DFT results

Formula  Symmetry  Functional  Remark  Lattice thermal conductivity κl along the lowest-conductivity direction, calculated with r²SCAN+U at 300 K [W m-1 K-1]  Average lattice thermal conductivity at 300 K from the Boltzmann transport equation with r2SCAN+U [W m-1 K-1]
Mg4VO5  I4/m  Boltzmann equation in r2SCAN+U  without scattering by spins  33.1  33.58